Calculated properties

With r²SCAN+rVV10, we obtain for tetragonal Ba4Ga4SnSe12(001) surface (P-42_1c) (terminated by 2 Se over 2 Se) an energy of occupied surface states above the valence band maximum of 0.36 eV and a mean in-plane tensile surface stress of 0.5 N/m.